r2SCAN meta-GGA run on CuPbF6 (P-1), shear strain of +1.5% between the [001] and [100] directions finished: largest local spin magnetic moment μ_spin = 0.847 μB
r2SCAN meta-GGA run on Sr2NiBi2O6 (Cmce) finished: largest local spin magnetic moment μ_spin = 1.450 μB
r2SCAN meta-GGA run on MgCo3Sn4O12 (Im-3) finished: largest local spin magnetic moment μ_spin = 2.650 μB
PBE+U run on Ni3Cu2SnO8 (P63mc) finished: largest local spin magnetic moment μ_spin = 1.620 μB